Computed values

Compound & Space group & Case & Method & Result \\
\hline
LaAgOSe & P4/nmm & Ca substituting for Ag, 1 in 8 & DFT (r2SCAN) & substitution energy E$_{sub}$ -1.24 eV \\
intermetallic Nb$_{6}$MoCr & I4/mmm, #139 & - & SevenNet-0 (machine-learned potential) & compression modulus 196 GPa \\
Ba$_{2}$CaAlGaP$_{4}$ & Cm, #8 & - & hybrid DFT (HSE06) & formation energy referenced to the C2/m phases of Ba$_{2}$CaAl$_{2}$P$_{4}$ and Ba$_{2}$CaGa$_{2}$P$_{4}$ 0.558 meV/atom \\
LaB$_{2}$C & R-3m, #166 & substitutional Sc on the La site (ScLa) (3-fold site), substituted fraction x = 1/6 & hybrid DFT (HSE06) & DOS within ~0.4 eV of E$_{F}$ 0.210 states/eV per atom \\